Calculated properties

Neutral Vac$_{\mathrm{Pt}}$ in Hf$_{2}$V$_{3}$Pt [R$\bar{3}$m, no. 166] (24-atom cell, from the pure elements) was studied in PET-MAD-S 1.6 (machine-learned potential), where its ΔE$_{f}$ equals 4.6 eV. Within hybrid DFT (HSE06), a (001)-cut slab of RhNbO$_{4}$ (about 13 Å thick (on the ordered crystal's own axes), with Se for the outermost O) is found to have an E$_{vac}$ − E$_{CBM}$ of 5.0 eV. MgTiZn$_{6}$ [P4/mmm, no. 123] was studied in DFT (r2SCAN), where its a-axis length equals 3.965 angstrom and its c lattice constant equals 7.698 angstrom. Within PET-MAD-S 1.6 (machine-learned potential), neutral V$_{\mathrm{Hf}}$ in HfTe$_{2}$ [P$\bar{3}$m1, no. 164] (under -2.4% of biaxial strain in the (0001) plane, 27-atom cell, Hf-rich) (remark: doubtful: it includes the strain energy of another functional's geometry) is found to have a ΔE$_{f}$ of 4.8 eV. Within MS0, Mg2Cd4Se3S2Te [Cm] (remark: doubtful: it includes the strain energy of another functional's geometry) is found to have a mixing energy relative to Mg$_{2}$Cd$_{4}$Se$_{5}$Te and Mg$_{2}$Cd$_{4}$S$_{5}$Te in the Cm structure of -2.504 meV atom⁻¹. Sn substituting for As in B4P2AsSb [Cm] (1 in 4) was studied in DFT-PBEsol, where its substitution energy equals 1.7 eV. Within DFT-PBEsol, a neutral O vacancy (next to 1 Mn, 3 Na and 2 Sn) in Na2MnSnO4 [P2/m] (32-atom cell) is found to have a N(E) within ~0.4 eV of E$_{F}$ of 0.182 states/eV per atom, a spin polarization ratio near the Fermi energy of 72.88 %, a net μ$_{spin}$ per cell of 18.02 Bohr magnetons and a largest on-site spin moment of 4.136 Bohr magnetons. Within HSEsol, neutral V$_{\mathrm{Fe}}$ in quadruple perovskite SrFe$_{4}$Cu$_{3}$O$_{12}$ [Im$\bar{3}$, no. 204] (40-atom cell) is found to have a net μ$_{spin}$ per cell of 22.07 Bohr magnetons and a largest on-site spin moment of 4.054 Bohr magnetons.